| Compound | Symmetry | Case | Method | Remark | Result |
|---|---|---|---|---|---|
| a single Mo adatom on Al(111) under 3% of biaxial tension | - | - | transition-state theory on PBEsol with r2SCAN+rVV10's prefactor | not checked against measurements; functionals disagree on its spin; the prefactor is assumed, and may be tenfold off | Γ_ex per path for adatom exchange with a surface atom at 25 °C 8.4e+10 s⁻¹; Γ_ex per path for adatom exchange with a surface atom at 100 °C 2.2e+11 s⁻¹ |
| TiN | Fm3̄m | in shear on (111) along [11-2], other stresses relaxed | RPBE | past the first instability in r2SCAN | Cauchy shear stress at 38.5% shear strain 42.6 GPa; Cauchy shear stress at 42% shear strain 43.2 GPa; Cauchy shear stress at 45.5% shear strain 43.0 GPa; Cauchy shear stress at 49% shear strain 42.4 GPa; Cauchy shear stress at 52.5% shear strain 41.4 GPa |
| amorphous InGaZnO4 with 6.9 OH per nm² | - | band of the O-H stretch of OH bonded to Ga (one mode per cell) at the reacting site before the step O-H* + O-Si(SiCl3)Cl2* → (O)2Si(SiCl3)Cl* + HCl (earlier: Si2Cl6 binds at O-H and loses Cl as HCl; SiCl3 = trichlorosilyl), 1.2 nm² cell | rev-vdW-DF2 | one small patch, and a learned potential made the glass | average interatomic distance in the bonds that stretch 0.974 Å |
| cuprite (Cu₂O) | - | V_O-Cl_O associate, in its lowest form at each charge | DD-r2SCAN | not checked against measurements | E(0/-1) - E_VBM 1.15 eV; pressure coefficient of the energy separation from the VBM up to the (0/-1) level -10 meV/GPa; d[E_C − ε(0/-1)]/dP 31 meV/GPa |
| bare tetragonal SrTiO3(001), SrO-ended | - | ordered monolayer of the amine C18H39N (R-NH2 → RNH2*, R = octadecyl), 3.3 molecules per nm², 1 per cell | r2SCAN+rVV10 on rev-vdW-DF2 geometries | this kind of calculation missed its lab check; such changes were mostly too negative | coating-induced work function change Δφ from the vacuum level shift under flat-band conditions 0.27 eV |
| ligand redistribution HfH₂I₂(g) + BH₃(g) → HfH₃I(g) + BH₂I(g) | - | - | collision-limit rate theory on CCSD(T)//ωB97X-D3(BJ) | not checked against measurements; no saddle was found, and the real rate may be far lower; one step's saddle wasn't found in DFT; the pair may be trapped as a complex | log10 rate constant (upper bound, cm3 molecule-1 s-1, 100 °C, high-P limit) -27.6; log10 rate constant (upper bound, cm3 molecule-1 s-1, 200 °C, high-P limit) -23.6; log10 rate constant (upper bound, cm3 molecule-1 s-1, 300 °C, high-P limit) -20.9; log10 rate constant (upper bound, cm3 molecule-1 s-1, 400 °C, high-P limit) -19.0 |
| zinc-blende SiGe | - | S_Si defect, an ordered alloy, charge +1, spin 1/2, about Td symmetry, nucleus: S with 4 Ge at 2.51 Å, part of the defect, 2.51 Å from the atom with the most spin | DD-PBE0 on HSE06 geometries | - | ³³S NQCC 0.00 MHz; net unpaired spin inside the atomic Voronoi polyhedron 0.055 electrons |
| HfI3 adsorbed on Hf/N-terminated HfN(100) | - | - | optB88-vdW//rev-vdW-DF2 | the same calculation in rev-vdW-DF2 missed its lab check | binding energy to the surface (negative if bound) -4.72 eV; E_form (ref. Hf(s), HI(g), H₂(g)) -7.01 eV |